Calculated properties

| Compound | Space group | Functional | Formation energy per atom [eV atom⁻¹] | measured |
|---|---|---|---|---|
| SiC | #166 | PBE+D4 | 0.02 | SiC (β, cubic, F-43m): formation enthalpy -65.3 kJ/mol, or -0.338 eV/atom (298 K) |
| ordered W₀.₇₅Mo₀.₂₅ | #166 | rSCAN | 0.00 | - |